First-principles data

wurtzite GaN [P63mc], Mn on Ga's site next to P on N's site, charge +1, spin 3/2, about Cs symmetry, nucleus: Ga with 4 N at 1.92 to 1.98 Å, 2.89 Å from the atom with the most spin, mean of 2 alike by r²SCAN on HSE06 geometries (remark: the isotropic part lacks core polarization; in a test radical the isotropic part was over 25% off the all-electron value) → isotropic hyperfine parameter a(⁶⁹Ga) 16.0 MHz, Ga-69 dipolar hyperfine constant A_dip (A∥ = A_iso + 2A_dip) 1.18 MHz
monoclinic Ga2O3, Hg_Ga, charge 0, spin 1/2, on the Ga site with 6 O at a mean 2.00 Å, about C1 symmetry, nucleus: Ga with 4 O at 1.83 to 1.85 Å, 3.32 Å from the atom with the most spin by r²SCAN on HSE06 geometries (remark: the isotropic part lacks core polarization; in a test radical the isotropic part was over 25% off the all-electron value) → isotropic hyperfine parameter a(⁶⁹Ga) -28.3 MHz, Ga-69 dipolar hyperfine constant A_dip (A∥ = A_iso + 2A_dip) 1.55 MHz